DFT results

With HISS+SOC, we obtain for ordered GaP0.25As0.25Sb0.5 (P-4m2) (remark: doubtful) an electron effective mass m* of 0.10 m₀.

Calculations on GeTe2 (Pbcn) with DFT-LDA yield a formation energy of 0.05 eV atom⁻¹.

Calculations on Ba2GaAl (R3m) (+4.5% biaxial strain in the (0001) plane, other dimensions held) with GGA-PBEsol yield a density of electronic states g(E) within roughly 0.2 eV on either side of the Fermi level of 0.797 states/eV per atom, a mean magnitude of the group velocity on the Fermi surface of 2.404 10⁵ m/s, a strain energy of 30.61 meV per atom and an average in-plane stress (σxx + σyy)/2 (tensile > 0) of 2.528 GPa.

With r²SCAN, we obtain for BaF5Y (P4/mmm) ((001) biaxial strain, ε = -0.75%) a strain energy of 1.018 meV per atom and an average in-plane stress (σxx + σyy)/2 (tensile > 0) of -1.562 GPa.

With PET-OMAD-S (machine-learned potential), we obtain for BiInTe3 (P2_1/m) a volume per atom of 33.3 A^3/atom.

Calculations on Ag2BeSe3SnTe (P1) with MACE-MPA-0 (machine-learned potential) yield a bulk modulus B0 of 45 GPa.

Calculations on PdPtAuCu2 (Cm) (at 10 GPa) with PET-OMat-S (machine-learned potential) (remark: without LO-TO splitting) yield a maximum zone-center phonon frequency (no LO-TO splitting) of 224 cm^-1.

With GGA-PBEsol, we obtain for YAgSe2 (P2/m) (on the lattice of YAgS2) a lowest optical phonon frequency at Γ (imaginary shown as negative) of 45.26 cm^-1, an average ε∞ of 9.826 and a static refractive index n(0) averaged over directions of 3.135.